Calculated properties

compound, space group, case, theory, remark, result
BaZrIr, P4/nmm, "(100) surface plane, slab thickness = 14.0 Å", optB88-vdW, -, average DOS within approximately ±0.2 eV of the Fermi level 1.073 states/eV per atom
PdCuAl₂, Fm3̄m, "(110) surface plane, slab thickness = 8.5 Å", DFT-r2SCAN, doubtful, average DOS within approximately ±0.2 eV of the Fermi level 0.380 states/eV per atom
CoNiInSb, P2₁, "(100) surface plane, slab thickness = 14.6 Å", HSE12s+SOC, -, average DOS within approximately ±0.2 eV of the Fermi level 0.325 states/eV per atom
TiPt₄, -, "thin (001)-oriented layer, thickness t ≈ 14 Å (ordered-cell indices), Au substitution at the outermost Pt sites", DFT-r2SCAN, -, average DOS within approximately ±0.2 eV of the Fermi level 0.761 states/eV per atom
Sc₂ZrNiAu₂Al₃, -, "thin (010)-oriented layer, ~12 Å thick ({10-10} of the parent hexagonal lattice), outermost Au replaced by Hg", DFT-PBEsol, -, average DOS within approximately ±0.2 eV of the Fermi level 0.653 states/eV per atom
Hf₂ZrCo₃, P4/mmm, "(110) surface plane, slab thickness = 6.6 Å", HSE12s, -, average DOS within approximately ±0.2 eV of the Fermi level 0.524 states/eV per atom; spin polarization near E_F -18.53 %; maximum local spin moment 1.868 μ_B
Ni₃Si (trinickel silicide), I4/mmm, -, r2SCAN+rVV10, -, average DOS within approximately ±0.2 eV of the Fermi level 1.016 states/eV per atom
Fe₂Ga₃, P3̄m1, "(0001) surface plane, slab thickness = 9.8 Å", HSEsol, -, average DOS within approximately ±0.2 eV of the Fermi level 0.345 states/eV per atom; spin polarization near E_F -17.84 %; maximum local spin moment 3.067 μ_B
TiPo, P63/mmc, "(10-10) surface, 6.4 Å film", DFT (LDA), -, average DOS within approximately ±0.2 eV of the Fermi level 1.132 states/eV per atom
half-Heusler TiNiSb, -, "(110) surface plane, slab thickness = 10.4 Å", DFT-PBEsol, -, average DOS within approximately ±0.2 eV of the Fermi level 0.641 states/eV per atom
CaTl₃, Pm3̄m, -, DFT-HSE06, -, average DOS within approximately ±0.2 eV of the Fermi level 0.485 states/eV per atom; Fermi velocity averaged over the Fermi surface 10.16 10⁵ m/s
MoPtPdNi, P4mm, "(110) surface plane, slab thickness = 5.7 Å", EV93, -, average DOS within approximately ±0.2 eV of the Fermi level 1.008 states/eV per atom